First-principles data

Within DD-PBE0 on HSE06 geometries, the W–La complex ($\mathrm{W_{Hf}}$–$\mathrm{La_{Zr}}$) in ordered Hf$_{0.5}$Zr$_{0.5}$O$_2$ (Pc) (polar orthorhombic phase, Hf and Zr in alternate (001) planes, charge -2, spin 3/2, about C1 symmetry, nucleus: W with 6 O at 2.05 to 2.21 Å, part of the defect and with the most spin) (remark: transition-metal guests' couplings missed their lab check; much of the isotropic part may be the PAW potential's error; the PAW potential made test molecules' isotropic parts too large; the orbital term is left out, and may be large; the isotropic part lacks core polarization) is found to have an A$_{iso}$(¹⁸³W) of -128 MHz.